Simulation summary

AgNb4Ru5 (No. 12)
functional: DFT (PBEsol)
Debye temperature from elastic wave velocities: 373.4 K

AsGeHgPSn (No. 6)
functional: DFT (r2SCAN)
Debye temperature from elastic wave velocities: 212.5 K